First-principles data

We ran DFT (r2SCAN) on Bi1 Hf1 Ti4 [C2/m, No. 12] and found that its mean atoms-in-molecules (AIM) charge on Hf is 0.17 e, its mean atoms-in-molecules (AIM) charge on Ti is 0.30 e and its mean atoms-in-molecules (AIM) charge on Bi is -1.39 e.

When Ba1 Hf1 S3 [C2/m, No. 12] is calculated with r2SCAN+rVV10, the mean atoms-in-molecules (AIM) charge on Ba is 1.56 e, the mean atoms-in-molecules (AIM) charge on Hf is 2.20 e and the mean atoms-in-molecules (AIM) charge on S is -1.25 e.

We ran DFT (r2SCAN) on LaTa2Ru2 [I4/mmm] and found that its mean atoms-in-molecules (AIM) charge on La is 1.44 e, its mean atoms-in-molecules (AIM) charge on Ta is 0.93 e and its mean atoms-in-molecules (AIM) charge on Ru is -1.66 e.

When P4 S3 Y8 [C2/m, No. 12] is calculated with DFT (r2SCAN), the mean atoms-in-molecules (AIM) charge on Y is 1.64 e, the mean atoms-in-molecules (AIM) charge on P is -2.04 e and the mean atoms-in-molecules (AIM) charge on S is -1.65 e.

When Fe1 Ir9 W2 [P4/mmm, No. 123] is calculated with DFT (r2SCAN), the mean atoms-in-molecules (AIM) charge on W is 1.38 e, the mean atoms-in-molecules (AIM) charge on Fe is 0.94 e and the mean atoms-in-molecules (AIM) charge on Ir is -0.41 e.

We ran DFT (r2SCAN) on Ba8 Bi4 O17 [Cm, No. 8] and found that its mean atoms-in-molecules (AIM) charge on Ba is 1.58 e, its mean atoms-in-molecules (AIM) charge on Bi is 2.34 e and its mean atoms-in-molecules (AIM) charge on O is -1.29 e.

When Li1 O8 U3 [Amm2, No. 38] is calculated with r2SCAN+U, the mean atoms-in-molecules (AIM) charge on Li is 0.90 e, the mean atoms-in-molecules (AIM) charge on U is 2.91 e and the mean atoms-in-molecules (AIM) charge on O is -1.20 e.

When LaPdBN [P4/nmm] is calculated with DFT (r2SCAN), the mean atoms-in-molecules (AIM) charge on La is 1.72 e, the mean atoms-in-molecules (AIM) charge on Pd is -0.42 e, the mean atoms-in-molecules (AIM) charge on B is 0.80 e and the mean atoms-in-molecules (AIM) charge on N is -2.10 e.

We ran DFT (r2SCAN) on Cu3 S1 Se3 Sn1 [Cm, No. 8] and found that its mean atoms-in-molecules (AIM) charge on Cu is 0.49 e, its mean atoms-in-molecules (AIM) charge on Sn is 1.27 e, its mean atoms-in-molecules (AIM) charge on Se is -0.64 e and its mean atoms-in-molecules (AIM) charge on S is -0.82 e.

When Ce1 Cu2 Gd1 O2 Te2 [P4mm, No. 99] is calculated with DFT (r2SCAN), the mean atoms-in-molecules (AIM) charge on Ce is 1.98 e, the mean atoms-in-molecules (AIM) charge on Gd is 2.05 e, the mean atoms-in-molecules (AIM) charge on Cu is 0.24 e, the mean atoms-in-molecules (AIM) charge on O is -1.36 e and the mean atoms-in-molecules (AIM) charge on Te is -0.89 e.

When Cs2Sr(TeO3)2 [R-3m] is calculated with DFT (r2SCAN), the mean atoms-in-molecules (AIM) charge on Cs is 0.88 e, the mean atoms-in-molecules (AIM) charge on Sr is 1.65 e, the mean atoms-in-molecules (AIM) charge on Te is 2.14 e and the mean atoms-in-molecules (AIM) charge on O is -1.28 e.

We ran DFT (r2SCAN) on Al1 Na1 O4 Si1 [Pca21, No. 29] and found that its mean atoms-in-molecules (AIM) charge on Na is 0.89 e, its mean atoms-in-molecules (AIM) charge on Al is 2.58 e, its mean atoms-in-molecules (AIM) charge on Si is 3.33 e and its mean atoms-in-molecules (AIM) charge on O is -1.70 e.

We ran DFT (r2SCAN) on S1 Sb1 U1 [P4/nmm, No. 129] and found that its mean atoms-in-molecules (AIM) charge on U is 1.78 e, its mean atoms-in-molecules (AIM) charge on Sb is -0.48 e and its mean atoms-in-molecules (AIM) charge on S is -1.30 e.

When Au6 Rh1 Zr2 [C2/m, No. 12] is calculated with DFT (r2SCAN), the mean atoms-in-molecules (AIM) charge on Zr is 1.84 e, the mean atoms-in-molecules (AIM) charge on Rh is -0.58 e and the mean atoms-in-molecules (AIM) charge on Au is -0.52 e.

We ran DFT (r2SCAN) on Ag2 S6 Ti1 V2 [C2/m, No. 12] and found that its mean atoms-in-molecules (AIM) charge on Ag is 0.41 e, its mean atoms-in-molecules (AIM) charge on Ti is 1.84 e, its mean atoms-in-molecules (AIM) charge on V is 1.52 e and its mean atoms-in-molecules (AIM) charge on S is -0.95 e.

We ran DFT (r2SCAN) on Mg5 Sc4 Sr1 [P4/mmm, No. 123] and found that its mean atoms-in-molecules (AIM) charge on Sr is 1.06 e, its mean atoms-in-molecules (AIM) charge on Sc is 0.86 e and its mean atoms-in-molecules (AIM) charge on Mg is -0.90 e.

We ran r2SCAN+rVV10 on As2 La6 Sb3 Se1 [C2/m, No. 12] and found that its mean atoms-in-molecules (AIM) charge on La is 1.62 e, its mean atoms-in-molecules (AIM) charge on Sb is -1.61 e, its mean atoms-in-molecules (AIM) charge on As is -1.73 e and its mean atoms-in-molecules (AIM) charge on Se is -1.41 e.

We ran DFT (r2SCAN) on Ca3 In3 Ni2 [C2/m, No. 12] and found that its mean atoms-in-molecules (AIM) charge on Ca is 1.33 e, its mean atoms-in-molecules (AIM) charge on Ni is -0.81 e and its mean atoms-in-molecules (AIM) charge on In is -0.79 e.

When Nb4AlSb2 [I4/mcm] is calculated with DFT (r2SCAN), the mean atoms-in-molecules (AIM) charge on Nb is 0.50 e and the mean atoms-in-molecules (AIM) charge on Sb is -0.94 e.

When Bi3 Cl4 Eu1 O4 [Pmm2, No. 25] is calculated with r2SCAN+rVV10, the mean atoms-in-molecules (AIM) charge on Eu is 2.07 e, the mean atoms-in-molecules (AIM) charge on Bi is 1.94 e, the mean atoms-in-molecules (AIM) charge on O is -1.25 e and the mean atoms-in-molecules (AIM) charge on Cl is -0.72 e.

When ordered W0.25Mo0.75SeS [P3m1, No. 156] is calculated with r2SCAN+rVV10, the mean atoms-in-molecules (AIM) charge on W is 1.48 e, the mean atoms-in-molecules (AIM) charge on Mo is 1.13 e, the mean atoms-in-molecules (AIM) charge on Se is -0.51 e and the mean atoms-in-molecules (AIM) charge on S is -0.71 e.

When Ga5 Hf1 Rh1 [P4/mmm, No. 123] is calculated with DFT (r2SCAN), the mean atoms-in-molecules (AIM) charge on Hf is 1.39 e, the mean atoms-in-molecules (AIM) charge on Rh is -1.04 e and the mean atoms-in-molecules (AIM) charge on Ga is -0.07 e.

When K3CrO4 [Fmm2] is calculated with r2SCAN+U, the mean atoms-in-molecules (AIM) charge on K is 0.85 e, the mean atoms-in-molecules (AIM) charge on Cr is 2.06 e and the mean atoms-in-molecules (AIM) charge on O is -1.15 e.

When CrFeB2 [Amm2] is calculated with DFT (r2SCAN), the mean atoms-in-molecules (AIM) charge on Cr is 0.92 e, the mean atoms-in-molecules (AIM) charge on Fe is 0.46 e and the mean atoms-in-molecules (AIM) charge on B is -0.69 e.